## monoclinic SrBiBS4 (space group C2/m)
r²SCAN shifted to the HSE06 gap+SOC results
calculated absorption edge offset above E_g: 0.31 eV
direct absorption onset at α = 10 μm⁻¹: 2.73 eV
linear absorption coefficient (direct transitions, 589 nm): 0.00 per μm
η_max of an ideal 0.5 μm thick solar cell (direct transitions only): 12.7 %

## monoclinic K3La2CeTe6 (space group C2/m)
r²SCAN+rVV10 shifted to the HSE06 gap results
calculated absorption edge offset above E_g: 1.42 eV
direct absorption onset at α = 10 μm⁻¹: 4.02 eV
linear absorption coefficient (direct transitions, 589 nm): 0.00 per μm
η_max of an ideal 0.5 μm thick solar cell (direct transitions only): 2.2 %